First-principles data

Pd2AgS4 (P2/m)
functional: r2SCAN meta-GGA
mass per unit volume: 5.515 g/cc
mean NN distance: 2.387 angstrom
cell parameter a: 6.271 angstrom
lattice parameter b: 7.167 angstrom
lattice constant c: 6.772 angstrom
conventional unit cell angle β: 117.4 deg